| Formula | Case | Functional | Remark | Result |
|---|---|---|---|---|
| the gas-phase reaction MoO2(tBu-amd)2 → MoO2(tBu-amd) + tBu-amd | tBu-amd: N,N'-di-tert-butylacetamidinato | r²SCAN-D4//PBE0-D3(BJ) | not checked against measurements | BDE_298 243.3 kJ mol⁻¹ |
| polar orthorhombic (Pca21) ZrO2 with Ga on 3.12% of the cation sites and Nb on 3.12% of the cation sites | stress-free, one quasi-random Zr30GaNbO64 cell | DFT (PBEsol) | not checked against measurements | a lattice parameter 5.257 angstrom; cell length b 5.039 angstrom; c-axis length 5.062 angstrom |